According to r2SCAN on HSE06 geometries, the ($\mathrm{V_{O}}$–$\mathrm{La_{Zr}}$) defect complex in zircon-type ZrSiO$_{4}$ (charge -2, spin 1/2, about Cs symmetry, nucleus: O with 1 Si at 1.69 Å and 2 Zr at 2.11 to 2.32 Å, 2.32 Å from the atom with the most spin) (remark: in a test radical the isotropic part was over 25% off the all-electron value) has an isotropic ¹⁷O hyperfine coupling a of 9.68 MHz and an axial ¹⁷O hyperfine coupling b (A∥ = a + 2b) of 0.78 MHz.
At the r2SCAN on HSE06 geometries level, Mg on Al's site next to N on O's site in θ-Al2O3 (space group C2/m) (charge +1, spin 1/2, on the O site with 3 Al at a mean 1.83 Å and the Al site with 6 O at a mean 1.93 Å, about C1 symmetry, nucleus: O with 3 Al at 1.73 to 1.87 Å, 2.71 Å from the atom with the most spin) (remark: in a test radical the isotropic part was over 25% off the all-electron value) shows an isotropic ¹⁷O hyperfine coupling a of -7.95 MHz and an axial ¹⁷O hyperfine coupling b (A∥ = a + 2b) of -4.70 MHz.
At the HSE06 level, the ($\mathrm{Y_{Ti}}$–$\mathrm{Al_{Ti}}$) defect complex in anatase titanium dioxide (space group I4$_{1}$/amd, #141) (charge -1, spin 1/2, about Cs symmetry, nucleus: O with 1 Al at 1.89 Å and 2 Ti at 1.89 to 1.99 Å, 2.64 Å from the atom with the most spin, mean of 2 alike) (remark: this charge is never the stable one) shows an isotropic ¹⁷O hyperfine coupling a of -9.08 MHz, an axial ¹⁷O hyperfine coupling b (A∥ = a + 2b) of -5.61 MHz, a quadrupole coupling eQVzz/h of ¹⁷O of -1.12 MHz, a field-gradient asymmetry η of 0.55, a net spin on the atom (in its Voronoi cell) of 0.031 electrons and a net s spin on the atom (in its PAW sphere) of 0.001 electrons.
At the r2SCAN on HSE06 geometries level, the ($\mathrm{O_{i}}$–$\mathrm{Sn_{Hf}}$) defect complex in monoclinic hafnium oxide (space group P2$_{1}$/c, #14) (charge -1, spin 1/2, about C1 symmetry, nucleus: O with 3 Hf at 2.04 to 2.14 Å, 2.5 Å from the atom with the most spin) (remark: this charge is never the stable one; in a test radical the isotropic part was over 25% off the all-electron value) shows an isotropic ¹⁷O hyperfine coupling a of -10.9 MHz and an axial ¹⁷O hyperfine coupling b (A∥ = a + 2b) of -7.30 MHz.
At the PBEsol on HSE06 geometries level, a vanadium atom occupying a Zn lattice site in B4 zinc oxide (charge +1, spin 1, about C3v symmetry, nucleus: O with 1 V at 1.91 Å and 3 Zn at 2.02 to 2.04 Å, 1.91 Å from the atom with the most spin, mean of 3 alike) shows an isotropic ¹⁷O hyperfine coupling a of 1.22 MHz, an axial ¹⁷O hyperfine coupling b (A∥ = a + 2b) of 1.89 MHz, a quadrupole coupling eQVzz/h of ¹⁷O of -0.31 MHz and a net spin on the atom (in its Voronoi cell) of 0.026 electrons.
At the PBEsol on HSE06 geometries level, Ni on La's site in hexagonal La2O3 (space group P-3m1) (charge +1, spin 2, about Cs symmetry, nucleus: O with 5 La at 2.67 to 2.81 Å and 4 O at 2.96 to 3.03 Å, 3.34 Å from the atom with the most spin) (remark: a lower, rearranged state exists) shows an isotropic ¹⁷O hyperfine coupling a of -4.21 MHz, an axial ¹⁷O hyperfine coupling b (A∥ = a + 2b) of -16.5 MHz, a quadrupole coupling eQVzz/h of ¹⁷O of -7.26 MHz and a net spin on the atom (in its Voronoi cell) of 0.473 electrons.
According to DD-PBE0 on HSE06 geometries, the ($\mathrm{N_{O}}$–$\mathrm{Li_{Ga}}$) defect complex in β-gallium oxide (charge +1, spin 1, on the Ga site with 4 O at a mean 1.84 Å and the O site with 3 Ga at a mean 1.91 Å, about C1 symmetry, nucleus: O with 3 Ga at 1.80 to 1.95 Å, 2.67 Å from the atom with the most spin) has an isotropic ¹⁷O hyperfine coupling a of -1.13 MHz, an axial ¹⁷O hyperfine coupling b (A∥ = a + 2b) of -2.54 MHz, a quadrupole coupling eQVzz/h of ¹⁷O of 5.22 MHz and a net spin on the atom (in its Voronoi cell) of 0.026 electrons.
According to r2SCAN on HSE06 geometries, the point defect $\mathrm{K_{i}}$ in alpha-quartz silica (space group P3$_{2}$21, #154) (charge 0, spin 1/2, about C1 symmetry, nucleus: O with 2 Si at 1.58 to 1.68 Å, 1.68 Å from the atom with the most spin) (remark: this charge is never the stable one; in a test radical the isotropic part was over 25% off the all-electron value) has an isotropic ¹⁷O hyperfine coupling a of -141 MHz and an axial ¹⁷O hyperfine coupling b (A∥ = a + 2b) of -14.5 MHz.
At the HSE06 level, the ($\mathrm{Ti_{Mg}}$–$\mathrm{Na_{Mg}}$) defect complex in cubic magnesium oxide (space group Fm$\bar{3}$m, #225) (charge 0, spin 1/2, about Cs symmetry, nucleus: O with 1 Ti at 2.10 Å and 5 Mg at 2.12 to 2.13 Å, 2.1 Å from the atom with the most spin, mean of 2 alike) shows an isotropic ¹⁷O hyperfine coupling a of 0.92 MHz, an axial ¹⁷O hyperfine coupling b (A∥ = a + 2b) of -3.89 MHz, a quadrupole coupling eQVzz/h of ¹⁷O of 0.80 MHz, a field-gradient asymmetry η of 0.73, a net spin on the atom (in its Voronoi cell) of 0.027 electrons and a net p spin on the atom (in its PAW sphere) of 0.009 electrons.
At the HSE06 level, Al on Ge's site next to F on O's site in α-quartz GeO2 (space group P3121) (charge -1, spin 1/2, about C1 symmetry, nucleus: O with 2 Ge at 1.73 to 1.79 Å, 1.79 Å from the atom with the most spin, the higher in isotropic coupling's size of 2 such) (remark: this charge is never the stable one) shows an isotropic ¹⁷O hyperfine coupling a of -100 MHz, an axial ¹⁷O hyperfine coupling b (A∥ = a + 2b) of -22.5 MHz, a quadrupole coupling eQVzz/h of ¹⁷O of -6.62 MHz, a field-gradient asymmetry η of 0.80, a net spin on the atom (in its Voronoi cell) of 0.136 electrons and a net s spin on the atom (in its PAW sphere) of 0.012 electrons.
At the HSE06 level, the ($\mathrm{V_{In}}$–$\mathrm{W_{In}}$) defect complex in bixbyite indium oxide (charge +1, spin 1/2, on the In site with 6 O at a mean 2.18 Å and the In site with 6 O at a mean 2.19 Å, about C1 symmetry, nucleus: O with 4 In at 2.16 to 2.22 Å, 2.66 Å from the atom with the most spin) (remark: this charge is never the stable one) shows an isotropic ¹⁷O hyperfine coupling a of -6.91 MHz, an axial ¹⁷O hyperfine coupling b (A∥ = a + 2b) of -10.4 MHz, a net spin on the atom (in its Voronoi cell) of 0.056 electrons, a net s spin on the atom (in its PAW sphere) of 0.001 electrons and a net p spin on the atom (in its PAW sphere) of 0.052 electrons.
At the DD-PBE0 on HSE06 geometries level, the point defect $\mathrm{S_{O}}$ in HZO (space group Pc, #7) (polar orthorhombic phase, Hf and Zr in alternate (001) planes, charge +3, spin 1/2, on the O site with 2 Hf and 1 Zr at a mean 2.11 Å, about C1 symmetry, nucleus: O with 2 Hf at 2.01 to 2.14 Å and 2 Zr at 2.23 to 2.33 Å, 4.15 Å from the atom with the most spin) (remark: this charge is never the stable one) shows an isotropic ¹⁷O hyperfine coupling a of -4.16 MHz, an axial ¹⁷O hyperfine coupling b (A∥ = a + 2b) of -3.03 MHz, a quadrupole coupling eQVzz/h of ¹⁷O of -1.48 MHz and a net spin on the atom (in its Voronoi cell) of 0.017 electrons.
At the HSE06 level, the ($\mathrm{P_{Si}}$–$\mathrm{Al_{Si}}$) defect complex in sinoite (disilicon dinitride oxide) (charge +1, spin 1/2, about C1 symmetry, nucleus: O with 2 Si at 1.61 to 1.64 Å, 2.65 Å from the atom with the most spin) shows an isotropic ¹⁷O hyperfine coupling a of -10.7 MHz, an axial ¹⁷O hyperfine coupling b (A∥ = a + 2b) of -4.71 MHz, a quadrupole coupling eQVzz/h of ¹⁷O of -5.12 MHz, a field-gradient asymmetry η of 0.24, a net spin on the atom (in its Voronoi cell) of 0.024 electrons and a net s spin on the atom (in its PAW sphere) of 0.001 electrons.
At the r2SCAN on HSE06 geometries level, the ($\mathrm{Cl_{O}}$–$\mathrm{Al_{Zr}}$) defect complex in monoclinic zirconia (space group P2$_{1}$/c, #14) (charge +1, spin 1/2, on the O site with 3 Zr at a mean 2.09 Å, about C1 symmetry, nucleus: O with 3 Zr at 2.06 to 2.15 Å, 2.73 Å from the atom with the most spin) (remark: this charge is never the stable one; in a test radical the isotropic part was over 25% off the all-electron value) shows an isotropic ¹⁷O hyperfine coupling a of -3.45 MHz and an axial ¹⁷O hyperfine coupling b (A∥ = a + 2b) of -4.52 MHz.
According to PBEsol on HSE06 geometries, the ($\mathrm{Si_{Y}}$–$\mathrm{Ge_{Y}}$) defect complex in bixbyite yttrium oxide (charge +1, spin 1/2, on the Y site with 6 O at a mean 2.28 Å and the Y site with 6 O at a mean 2.28 Å, about C1 symmetry, nucleus: O with 3 Y at 2.17 to 2.24 Å, 2.59 Å from the atom with the most spin, the higher in isotropic coupling's size of 2 such) (remark: this charge is never the stable one) has an isotropic ¹⁷O hyperfine coupling a of -38.4 MHz, an axial ¹⁷O hyperfine coupling b (A∥ = a + 2b) of -10.8 MHz, a quadrupole coupling eQVzz/h of ¹⁷O of -2.19 MHz and a net spin on the atom (in its Voronoi cell) of 0.087 electrons.
At the r2SCAN on HSE06 geometries level, the ($\mathrm{H_{i}}$–$\mathrm{Si_{Hf}}$) defect complex in hafnon (hafnium silicate) (charge +2, spin 1/2, about C1 symmetry, nucleus: O with 1 Si at 1.58 Å, 1 H at 1.81 Å and 1 Hf at 2.10 Å, 2.55 Å from the atom with the most spin) (remark: in a test radical the isotropic part was over 25% off the all-electron value) shows an isotropic ¹⁷O hyperfine coupling a of -14.8 MHz and an axial ¹⁷O hyperfine coupling b (A∥ = a + 2b) of -15.5 MHz.